At the optB88-vdW level, the (1 1 1) surface plane of L12 LaPd3 (Pm-3m, cubic) (film thickness 4.8 Å) shows a specific surface energy of 1.23 J/m^2.
According to SevenNet-l3i5 (machine-learned potential), the (1 1 0) surface plane of cubic Fe2NiSi (F-43m, cubic) (film thickness 7.9 Å) has a specific surface energy of 1.31 J/m^2.
At the PBEsol level, the (0001) surface of FeCo2 (P-3m1) (12.3 Å film) (remark: doubtful: it includes the strain energy of another functional's geometry) shows a specific surface energy of 2.57 J/m^2.
According to LDA, the (0001) surface plane of α-Bi (film thickness 11.5 Å) has a specific surface energy of 0.36 J/m^2. Experimentally, Bi (phase not stated) has a mean surface energy of 0.55 J/m² (523 K, approximate value).